Q: What does DD-r²SCANH+SOC give for LiYCl4 (C2/m) (+1% uniaxial strain along [010])?
A: The computed VBM–CBM gap is 7.13 eV.

Q: What does r²SCAN give for TaAl5 (P4/mmm, tetragonal)?
A: The computed VBM–CBM gap is 0.00 eV.

Q: What does HSE give for CdI2-type silicon(IV) sulfide (+3.6% [11-20]/[0001] shear strain)?
A: The computed VBM–CBM gap is 2.22 eV.

Q: What does HSE give for TiCuAl4 (Amm2)?
A: The computed VBM–CBM gap is 0.00 eV.